{"formula": "GaAs", "sg": "F-43m", "case": "uniaxial strain ⊥ (100), zero transverse strain", "xc": "r²SCAN", "relative change in volume ΔV/V0 under 18% tensile strain [%]": 18.0, "relative change in volume ΔV/V0 under 21% tensile strain [%]": 21.0, "relative change in volume ΔV/V0 under 24% tensile strain [%]": 24.0, "relative change in volume ΔV/V0 under 27% tensile strain [%]": 27.0, "relative change in volume ΔV/V0 under 30% tensile strain [%]": 30.0, "relative change in volume ΔV/V0 under 33% tensile strain [%]": 33.0}